DFT results

A Si atom (in SiH2; bonded to 2 H, and to O and Si of the surface) of reacted SiH2 (turned into H3OSi (with OH from the slab, on Si)) on α-cristobalite SiO2(101) surface with 4.9 single silanol groups per nm² (adsorbed at an areal density of 0.61/nm²) was studied in r2SCAN ΔSCF on r2SCAN+rVV10 geometries (remark: not checked against measurements; other products may be lower), where its Si 2p3/2 BE shift from Si with 2 bonded H neighbors in SiH2 vapor equals -1.50 eV, its Si 2p3/2 CLS in the initial-state approximation, relative to Si bonded to 2 H in an isolated SiH2 molecule equals 0.08 eV and its core-hole screening part of the Si 2p3/2 CLS relative to Si coordinated to 2 H in an isolated SiH2 molecule equals -1.58 eV.